DFT results

At the HSE06-D3(BJ)//r²SCAN+rVV10 level, the reaction [C7H7N]H* + Hf(NMe2)4 → [C7H7N]Hf(NMe2)3* + HNMe2 (Hf(NMe2)4 = tetrakis(dimethylamido)hafnium) at a full inhibitor layer of p-toluidine (bound by toluidine + OH* → C7H8N* + H2O; 4.2 per nm²), less one molecule per cell, on amorphous HfO₂ with 6.7 OH/nm² (lateral cell area: 1.19 nm²) (remark: not checked against measurements; one patch of a glass that a learned potential made; other bonds change too) shows a reaction energy (from the separated reactants to the adsorbed products) of 0.91 eV and a reaction energy (from the separated reactants to the separated products) of -0.02 eV.